Crystal & Symmetry & Case & Method & Result \\
\hline
PdTe2 & P-3m1 & (0001) surface & r2SCAN+rVV10 & E_surf 0.37 J/m² \\
Sc2Ca3S5 & R-3m, No. 166 & - & r2SCAN+rVV10 & formation energy per atom -2.32 eV per atom \\
NiBa3O4 & I4/mmm, No. 139 & - & r2SCAN+rVV10 & calculated density 6.52 g/cm^3; E_compound − E_competing phases 95 meV/atom; E_coh 5.25 eV per atom \\
TaZr5N5H2 & R3m, No. 160 & - & DFT-r2SCAN & net magnetic moment μ 0.00 μ_B/atom \\